Mg5Ni (110) surface (space group P4/mmm, #123), 4.4-Å-thick slab; DFT-HSE06 (remark: doubtful: it includes the strain energy of another functional's geometry); surface energy: 0.85 J/m2
ordered Hg0.2Zn0.8S0.8Se0.2 (100) surface (space group Imm2, #44), 5.8-Å-thick slab; DFT-r2SCAN; surface energy: 0.48 J/m2
Pd5Ag4 (space group I4/mmm), (100) surface, 16.8 Å film; DFT-HSE06 (remark: doubtful: it includes the strain energy of another functional's geometry); surface energy: 1.39 J/m2
SrPd2Au4 (100) surface (space group I4/mmm, #139), 7.0-Å-thick slab; r²SCAN+SOC (remark: doubtful: it includes the strain energy of another functional's geometry); surface energy: 1.06 J/m2
Ti6MoCo5 (010) surface (space group Cmmm, #65), 18.8-Å-thick slab; HISS (remark: doubtful: it includes the strain energy of another functional's geometry); surface energy: 2.14 J/m2
AgCd2GaS4 (100) surface (space group I-42m, #121), 14.4-Å-thick slab; DFT-r2SCAN; surface energy: 0.69 J/m2
Pd5Au4Bi (110) surface (space group P4/mmm, #123), 9.5-Å-thick slab; DFT-PBEsol; surface energy: 1.07 J/m2
Ti6GaN (11-20) surface (space group R-3, #148), 3.8-Å-thick slab; DFT-r2SCAN; surface energy: 2.23 J/m2
LaCrOSe2 (010) surface (space group C2/m, #12), 5.8-Å-thick slab; DFT-PBEsol; surface energy: 1.06 J/m2
Ca2PdAu (space group Fm-3m), (110) surface, 10.0 Å film; BEEF-vdW (remark: doubtful: it includes the strain energy of another functional's geometry); surface energy: 0.66 J/m2
TiV2Ru (110) surface (space group F-43m, #216), 4.2-Å-thick slab; DFT (LDA) (remark: doubtful: it includes the strain energy of another functional's geometry); surface energy: 2.84 J/m2
NiCuAl2 (11-20) surface (space group R3m, #160), 4.1-Å-thick slab; SOGGA (remark: doubtful: it includes the strain energy of another functional's geometry); surface energy: 1.70 J/m2